DFT results

Formula  Case  Functional  Remark  Result
the aqueous cleavage of the Si-N bond of Si(NH2)3-NHSi(NH2)3 (a cluster model of silicon nitride) by HF2⁻  3 further explicit waters, etchant at 1 mol/L, associative path  r²SCAN-D4/SMD//B3LYP-D4  this method missed its lab check  Gibbs free energy of the reactant complex relative to the separated reactants at 25 °C -0.5 kJ mol⁻¹; ΔG_TS1 relative to the sum of the isolated reactants (Si–F bond making, T = 25 °C) 18.8 kJ mol⁻¹; relative Gibbs energy of intermediate 1 (adduct, 25 °C, separated reactants = 0) -35.9 kJ mol⁻¹; relative Gibbs energy of the adduct INT2 (25 °C, separated reactants as zero) 12.0 kJ mol⁻¹; Gibbs energy ΔG of transition state 3 (hydrogen transfer step) with respect to infinitely separated reactants at 25 °C 10.7 kJ mol⁻¹; ΔG(INT3, adduct) vs. separated reactants at 25 °C -8.7 kJ mol⁻¹
the aqueous cleavage of the Si-N bond of Si(NHSiH3)2F-NHSiH3 (a cluster model of silicon nitride) by H3PO4 with H3O⁺  3 further explicit waters, etchant at 1 mol/L, its parts already together, associative path  PBE0-D3(BJ)/SMD//B3LYP-D4  this method missed its lab check  Gibbs free energy of the reactant complex relative to the separated reactants at 25 °C 7.4 kJ mol⁻¹; ΔG_TS1 relative to the sum of the isolated reactants (Si–O bond making, T = 25 °C) 22.0 kJ mol⁻¹; free energy of the adduct intermediate relative to the isolated reactants at 25 °C -10.4 kJ mol⁻¹; Gibbs free energy of TS2 (Si–N bond cleavage) relative to the separated reactants at 25 °C -0.3 kJ mol⁻¹; Gibbs free energy change from the separated reactants to the product complex at 25 °C -44.7 kJ mol⁻¹